Computed values

formula, system, theory, remark, result
amorphous SiO2 with 4.1 OH per nm², "reaction O-H* + HfCp(NMe2)3 → O-Hf(C5H5)(NMe2)2* + HNMe2 (HfCp(NMe2)3 = (cyclopentadienyl)tris(dimethylamido)hafnium) at a full inhibitor layer of (dimethylamino)dimethyl(octyl)silane (bound by SiMe2(nOct)(NMe2) + H* → SiC10H23* + C2H7N; 2.8 per nm²), 1.45 nm² cell", ωB97M-V//r²SCAN+rVV10, "not checked against measurements; from a constrained structure, not a true saddle; one patch of a glass that a learned potential made; the slab has a lower form", "energy of the transition state with respect to the separated reactants 3.18 eV; barrier height measured from the adsorbed state 4.42 eV; ΔE‡ shift of the TS level by the inhibitor (inhibited − uninhibited, best site on each) 4.89 eV"
clean (110) surface of tungsten, "H2 adsorbed on a full inhibitor layer of (dimethylamino)trimethylsilane (bound by SiMe3(NMe2) → SiC5H14N* + ½ H2; 2.0 per nm²), 1.48 nm² supercell, gas pressure 10 Pa", transition-state theory on r²SCAN+rVV10, this method missed its lab check on layers' densities and losses, "log10(equilibrium coverage) of the molecularly adsorbed species at 250 °C, as a fraction of sites and with reactions neglected -6.9"
amorphous HfO₂ with 6.7 OH/nm², "reaction Hf(NEtMe)4 → HfC12H32N4(H)* (in which the surface's O-H bond parts, with what it took from the surface in brackets; Hf(NEtMe)4 = tetrakis(ethylmethylamido)hafnium) at a full inhibitor layer of bis(dimethylamino)dimethylsilane (bound by SiMe2(NMe2)2 + H* → SiC4H12N* + C2H7N; 1.7 per nm²), A = 1.19 nm² per cell", HSE06-D3(BJ)//r²SCAN+rVV10, not checked against measurements; one patch of a glass that a learned potential made, "energy of the transition state with respect to the separated reactants -0.55 eV; ΔE‡ shift of the TS level by the inhibitor (inhibited − uninhibited, best site on each) 1.21 eV"
clean (0001) surface of ruthenium, "reaction HfCp2Me2 → C12H15Hf* + H* (by C-H scission; HfCp2Me2 = bis(cyclopentadienyl)dimethylhafnium) at a full inhibitor layer of acetic acid (bound by AcOH → C2H3O2* + ½ H2; 7.6 per nm²), 1.57 nm² supercell, gas pressure 10 Pa", transition-state theory on r²SCAN+rVV10, "not checked against measurements; a surface atom is drawn up, over an unknown barrier; from a constrained structure, not a true saddle; the inhibitors move aside, over an unknown barrier; with estimated vibrations", "log10 of the pre-exponential factor for the reaction from the adsorbed state in s⁻¹ at 250 °C 10.6; log k (base 10, k in s⁻¹) for the surface reaction from the adsorbed state at 250 °C -45.6"
"Mo(110)-(2×1)-O (0.5 ML, threefold hollow sites)", "reaction [C6H5N]H* + Ru(EtCp)2 → [C6H5N]Ru(EtCp)* + EtCpH (Ru(EtCp)2 = bis(ethylcyclopentadienyl)ruthenium) at a full inhibitor layer of aniline (bound by aniline → C6H6N* + ½ H2; 3.9 per nm²), A = 1.82 nm² per cell", optB88-vdW//r²SCAN+rVV10, "not checked against measurements; from a constrained structure, not a true saddle", energy of the transition state with respect to the separated reactants 4.98 eV; barrier height measured from the adsorbed state 5.84 eV
clean TiN(100) surface, "reaction [C2H5O]* + Ru(chd)(CO)3 → [C2H5O]Ru(chd)(CO)2* + CO (Ru(chd)(CO)3 = tricarbonyl(1,3-cyclohexadiene)ruthenium) at a full inhibitor layer of ethanol (bound by EtOH → C2H5O* + ½ H2; 6.7 per nm²), less one molecule per cell,, 1.78 nm² supercell, gas pressure 10 Pa", transition-state theory on rev-vdW-DF2//r²SCAN+rVV10, "not checked against measurements; from a constrained structure, not a true saddle; the final products' energy is unknown; with estimated vibrations", "log₁₀ of the net reaction rate per surface site (s⁻¹) at 150 °C, side reactions ignored -42.5; log₁₀ of the net reaction rate per surface site (s⁻¹) at 250 °C, side reactions ignored -34.9; log₁₀ of the net reaction rate per surface site (s⁻¹) at 350 °C, side reactions ignored -29.7"
bare CoSi₂(111) with the surface stacking sequence Si/Co/Si, "reaction [C6H5N]H* + Hf(NMe2)4 → [C6H5N]Hf(NMe2)3* + HNMe2 (Hf(NMe2)4 = tetrakis(dimethylamido)hafnium) at a full inhibitor layer of aniline (bound by aniline → C6H6N* + H*; 3.6 per nm²), 1.10 nm² supercell, gas pressure 10 Pa", transition-state theory on optB88-vdW//r²SCAN+rVV10, "not checked against measurements; from a constrained structure, not a true saddle; the final products' energy is unknown; with estimated vibrations", "log₁₀ of the net reaction rate per surface site (s⁻¹) at 150 °C, side reactions ignored -65.9; log₁₀ of the net reaction rate per surface site (s⁻¹) at 250 °C, side reactions ignored -54.8; log₁₀ of the net reaction rate per surface site (s⁻¹) at 350 °C, side reactions ignored -47.3"
bare Cu(111), "reaction Ru(PhEt)(Et-chd) → Ru(PhEt)* + Et-chd* (Ru(PhEt)(Et-chd) = (1-ethyl-1,4-cyclohexadiene)(ethylbenzene)ruthenium) at a full inhibitor layer of acetic acid (bound by AcOH → C2H3O2* + ½ H2; 6.7 per nm²), 1.48 nm² cell, gas at 10 Pa", transition-state theory on optB88-vdW//r²SCAN+rVV10, "not checked against measurements; a surface atom is drawn up, over an unknown barrier; from a constrained structure, not a true saddle; with estimated vibrations", "log k (base 10, k in s⁻¹) for the surface reaction from the adsorbed state at 250 °C -7.8"